compound	system	functional	remark	result
B-doped SiGe (F-43m, 8.7×10²⁰ cm⁻³, 3.7% of Ge sites substituted)	atomically ordered alloy, neutral dopants on a regular lattice, r2SCAN cell of the dopant-free crystal, SOC off	LAK on r2SCAN geometries	the same calculation in HSE06 missed its lab check	optical effective mass of the undoped host at the same hole concentration in the rigid-band approximation 0.342 m0; rigid-band unscreened plasma energy of the pristine host at equal hole density 1.87 eV
4H-SiC (P63mc) with P on 2.78% of the C sites (1.3×10²¹ cm⁻³)	periodic array of neutral dopants, site beside 4 Si (hexagonal), at the undoped r2SCAN lattice, site symmetry 3m, no spin-orbit coupling	HSE06 on r2SCAN geometries	this method missed its lab check; another form is close in energy, and other methods may prefer it	rigid-band conductivity effective mass of the pure host at the same free-electron density 0.433 m0; unscreened free-carrier plasma energy from rigid filling of the undoped host's conduction bands to the same electron concentration 2.07 eV
2H-WS2 (P63/mmc) substitutionally doped with niobium to 5.7×10²⁰ cm⁻³ (3.12% of the tungsten sites)	ordered uncharged dopants in a bulk layered crystal, r2SCAN+rVV10-optimized lattice of the undoped material, spin-orbit effects ignored	LAK on r2SCAN+rVV10 geometries	the same calculation in HSE06 missed its lab check	optical effective mass of the undoped host at the same hole concentration in the rigid-band approximation 0.744 m0; rigid-band unscreened plasma energy of the pristine host at equal hole density 1.03 eV
F-43m 3C-SiC with 1.56% Te occupancy of the C site (7.6×10²⁰ cm⁻³)	periodic charge-neutral doping, pristine r2SCAN lattice constants, SOC not included	LAK on r2SCAN geometries	the same calculation in HSE06 missed its lab check	rigid-band conductivity effective mass of the pure host at the same free-electron density 0.379 m0; unscreened free-carrier plasma energy from rigid filling of the undoped host's conduction bands to the same electron concentration 2.34 eV